First-principles data

HSE12 predicts that a sheet of TaSnS4 (space group C2/m) (5 layers) has a density of states within about 0.2 eV of the Fermi energy of 0.294 states/eV per atom.
HSE06 gives monoclinic InAl<sub>2</sub>Sb<sub>3</sub> (space group Pm) a calculated widest DOS gap near the Fermi level E<sub>F</sub> of 1.473 eV and a calculated energy gap between occupied and unoccupied states of 1.473 eV.